According to PBEsol, D019 Ti3Sn (P63/mmc) has a N(E) within ~0.2 eV of EF of 1.025 states/eV per atom.
According to PBE, the (10-10) surface of wurtzite AlAs (P63mc) (7.0 Å film) has an E_vac − E_VBM of 5.39 eV. Experiment gives AlAs (F-43m) an ionisation energy of 6 eV.
According to LAK, MgCdIn4S8 (F-43m) (remark: doubtful: it includes the strain energy of another functional's geometry) has a heat of formation of -1.03 eV per atom.
At the PBE level, a neutral vacant titanium site (site 1 of 2) in Ti4ZnSiC2 (P-6m2) (periodic cell with 32 atoms) shows a mean radial shift ⟨Δr⟩ of the defect's first neighbours (negative if inward) of 0.075 Å and a greatest distance moved by any host atom of 0.133 Å.
At the PBE level, HfZrN2 (C2/m) shows a bulk modulus B0 of 256 GPa.
According to r2SCAN, MoSnSi (P3212) has a computed widest band gap in the vicinity of the Fermi level of 0.284 eV and a computed electronic gap between occupied and empty levels of 0.284 eV.
According to PET-OMAD-S (machine-learned potential), the (100) surface of MoP2 (C2/m) (7.4 Å film) has an E_surf of 1.72 J/m2.
According to rev-vdW-DF2, a 2D sheet of 3R-WS2 (3 layers thick) has an energy of cleavage of 0.43 J/m2.